{"formula": "(11-20) AlB2-type ZrB2 surface", "xc": "r2SCAN", "surface energy γ [J m-2]": 3.6}
{"formula": "(101) Zn2Ga2Te3 surface", "sg": "I41/amd", "xc": "r2SCAN+rVV10", "surface energy γ [J m-2]": 0.6}
{"formula": "(311) HfTi2O6 surface", "sg": "Pbcn", "xc": "r2SCAN", "surface energy γ [J m-2]": 1.2}
{"formula": "(0001) SrLaY3Ge3O13 surface", "sg": "P63", "xc": "r2SCAN", "surface energy γ [J m-2]": 0.8}
{"formula": "(201) TlHg3Cd3SnAs3Se12 surface", "sg": "P1", "xc": "r2SCAN+rVV10", "surface energy γ [J m-2]": 0.4}
{"formula": "BaSnTe2", "sg": "R-3m", "case": "(10-17) surface", "xc": "r2SCAN", "surface energy γ [J m-2]": 0.2}
{"formula": "(021) TeSeO4 surface", "sg": "Pbam", "xc": "r2SCAN+rVV10", "surface energy γ [J m-2]": 0.4}
{"formula": "(102) Cu2ZnS6 surface", "sg": "Pnnm", "xc": "r2SCAN+rVV10", "surface energy γ [J m-2]": 0.6}
{"formula": "(021) Y3AlPo6 surface", "sg": "Cmc21", "xc": "r2SCAN", "surface energy γ [J m-2]": 0.3}
{"formula": "CaNb2O4", "sg": "Pbcm", "case": "(010) surface", "xc": "r2SCAN", "surface energy γ [J m-2]": 1.4}
{"formula": "(331) spinel MgRh2O4 surface", "xc": "r2SCAN+rVV10", "surface energy γ [J m-2]": 2.3}
{"formula": "(001) TcI3 surface", "sg": "Pmmn", "xc": "r2SCAN+rVV10", "surface energy γ [J m-2]": 0.2}
{"formula": "NiPtS2Cl2", "sg": "P2/m", "case": "(001) surface", "xc": "r2SCAN+rVV10", "surface energy γ [J m-2]": 0.1}
{"formula": "Cd4Sb3As", "sg": "P21", "case": "(11-1) surface", "xc": "r2SCAN+rVV10", "surface energy γ [J m-2]": 0.6}
{"formula": "(110) MnFeNi2B4 surface", "sg": "Pmm2", "xc": "r2SCAN", "surface energy γ [J m-2]": 2.0}
{"formula": "(211) AgAlSi2As4 surface", "sg": "I-42m", "xc": "r2SCAN", "surface energy γ [J m-2]": 0.6}
{"formula": "Pd2TiO6", "sg": "P42/mnm", "case": "(210) surface", "xc": "r2SCAN", "remark": "may be polar", "surface energy γ [J m-2]": 1.5}
{"formula": "(01-18) La2GaAlO6 surface", "sg": "R-3", "xc": "r2SCAN", "surface energy γ [J m-2]": 1.4}
{"formula": "(ClF2)(PF6)", "sg": "P-1", "case": "(1-10)-oriented surface", "xc": "r2SCAN+rVV10", "surface energy γ [J m-2]": 0.1}
{"formula": "(110) La3Ag surface", "sg": "P4/mmm", "xc": "r2SCAN", "surface energy γ [J m-2]": 0.7}
{"formula": "LiVO3", "sg": "Pbcn", "case": "(102) surface", "xc": "r2SCAN", "remark": "perhaps lowered by a distortion", "surface energy γ [J m-2]": 0.6}
{"formula": "(001) LiCuAl4 surface", "sg": "P4/mmm", "xc": "r2SCAN", "surface energy γ [J m-2]": 0.9}
{"formula": "(212) Os2TiAl surface", "sg": "P4/mmm", "xc": "r2SCAN", "surface energy γ [J m-2]": 3.0}
{"formula": "Tl4PdI6", "sg": "P4/mnc", "case": "(001) surface", "xc": "r2SCAN+rVV10", "surface energy γ [J m-2]": 0.3}